PBEsol on HSE06 geometries run on 4H-SiC, (Ti_{Si} + N_{i}) complex, 4H, Si(k) site, q = +2, S = 1/2, approx. Cs symmetry finished: net spin on all the C atoms = 0.39 electrons, net spin on all the N atoms = 0.42 electrons, net spin on all the Si atoms = 0.19 electrons, net spin on all the Ti atoms = 0.01 electrons